DFT results

Na3GaF6 (Fm-3m), on the lattice of Na3InF6; r²SCAN; computed direct gap E_g,dir 5.981 eV
Co (Im-3m); r²SCAN (remark: doubtful: the cell is unstable against strain in DFT); bulk modulus K 202 GPa; vs measured: Co (P63/mmc): bulk modulus = 190.2 GPa
Ta2Si3C5 (P3m1), [0001] axis strained uniaxially by +1.5%; GGA-PBE; DOS within ~0.2 eV of E_F 0.236 states/eV per atom; energy relative to the unstrained structure 3.088 meV per atom; uniaxial stress (tension positive) 5.431 GPa
GaN (P63/mmc); GGA-PBEsol (remark: doubtful: it includes the strain energy of another functional's geometry); E − E_WZ 568.0 meV per atom